Computed values

Compound, Symmetry, Case, Method, Result
Y6PtIn2, P-62m, "Al substituting for In, 1 in 6", HSE06, average DOS within approximately ±0.4 eV of the Fermi level 0.977 states/eV per atom
monoclinic Au2GaTe3, "Cc, #9", -, PBEsol, lowest q = 0 optical phonon frequency ν_opt (minus sign if imaginary) 25.31 cm⁻¹